Computed values

At the LAK level, Pb2Sn2HgTe5 in Cm (remark: doubtful: it includes the strain energy of another functional's geometry) shows a formation energy from the elements of -0.24 eV atom⁻¹.
At the r2SCAN meta-GGA level, BiSbSe3 in P21/m shows a formation energy from the elements of -0.31 eV atom⁻¹.
According to PET-MAD-S 1.6+D3(BJ) (machine-learned potential), MgSnF6 in Fm-3m has a formation energy from the elements of -3.18 eV atom⁻¹.
At the r2SCAN meta-GGA level, RbAuSeO2 in C2/c shows a formation energy from the elements of -0.73 eV atom⁻¹.
According to PET-OMAD-S (machine-learned potential), In3Al2AsN2P2 in Cm has a formation energy from the elements of -0.28 eV atom⁻¹.
At the HSE06 hybrid DFT level, InAl7N5P3 in Pm shows a formation energy from the elements of -0.74 eV atom⁻¹.
According to revTPSS, SnPbHf2O6 in R3m (remark: doubtful: it includes the strain energy of another functional's geometry) has a formation energy from the elements of -2.57 eV atom⁻¹.
According to PET-OMat-S+D3(BJ) (machine-learned potential), In4PAsSb2 in Pmm2 has a formation energy from the elements of -0.08 eV atom⁻¹.